Sc5 Se4 [#87] by DFT-r2SCAN (remark: the magnetic order is undecided) → total magnetic moment per atom 0.00 Bohr magnetons per atom
ordered BaCd0.125Zn1.875O3 (110) surface [#42] by DFT-r2SCAN → surface formation energy 1.11 J m⁻²
O2 Si1 [#180], neutral Si vacancy defect, Si-rich by DFT-r2SCAN → E_f 15.51 eV
Hf1 Mo2 O8 [#163] by r²SCAN+U → total magnetic moment per atom 0.00 Bohr magnetons per atom
F48 S1 Se7 (11-23) surface [#148] by r²SCAN+rVV10 → surface formation energy 0.12 J m⁻²
K2GeAs2 [Ibam], (010) surface by RPBE → RPBE molecular adsorption energy of CO2 -0.46 eV
Ga4 Pd6 Sr1 (20-21) surface [#187] by DFT-r2SCAN → surface formation energy 1.16 J m⁻²
N5 Ta4 [#87] by DFT-r2SCAN → degree of elongation of the equilibrium particle shape 1, ECS flatness 1.02, Wulff area fraction of the main facet family 60.5 %, Wulff-averaged surface energy 1.60 J m⁻², 5 nm particle formation energy -1.108 eV atom⁻¹, sphericity Ψ of the equilibrium particle shape 0.83
Ca1 Cu3 Ni2 [#65] by DFT-r2SCAN → mean energy for a set of vacant lattice sites 1.40 eV
alpha-GaN, Ag incorporated on the Ga sublattice by r²SCAN, against HSE06's band edges → donor CTL below the CB minimum 2.36 eV
Pt1 Sr2 Zn3 [#8] by DFT-r2SCAN → mean energy for a set of vacant lattice sites 0.85 eV
Cd1 Cu1 O4 V1 [#63] by DD-RSH-CAM with spin-orbit coupling → calculated bandgap energy 3.42 eV
B2 Ga1 O6 Sb1 [#5] by DFT-HSE06 → formation enthalpy -2.07 eV atom⁻¹
Sn1 Ta1 Ti2 [#63] by DFT-r2SCAN → formation enthalpy -0.30 eV atom⁻¹
Ag2 Ge1 Hg1 S2 Te2 [#31] by r²SCAN+rVV10 → cell volume per atom 27.0 Å^3/atom
Ga1 Mg2 N4 Sb1 [#7] by DFT-HSE06 → calculated bandgap energy 2.94 eV
Cu6 Ni5 (51-1) surface [#12] by DFT-r2SCAN → surface formation energy 1.83 J m⁻²
Mg1 Ni4 Zn8 [#139] by DFT-r2SCAN → formation enthalpy -0.21 eV atom⁻¹
BiSbTe2S [R3m] by r²SCAN+rVV10 → shear elastic modulus 19 GPa, Young's modulus 48 GPa
Ba1 O4 Ru1 Sr1 (001) surface [#107], sites: 1 by RPA, on RPBE's structures → hydrogen adsorption energy in the random phase approximation -0.21 eV
C3 N6 Y2 [#167] by DFT-r2SCAN → calculated bandgap energy 4.40 eV
As3 Nd1 Zn3 [#40], neutral Zn vacancy defect, Zn-rich by DFT-r2SCAN → E_f 1.07 eV
La4 O13 Si3 Sr1 [#173] by DFT-r2SCAN → formation enthalpy -3.56 eV atom⁻¹
Co1 Ga5 Hf1 [#123] by DFT-r2SCAN → shear elastic modulus 61 GPa, Young's modulus 157 GPa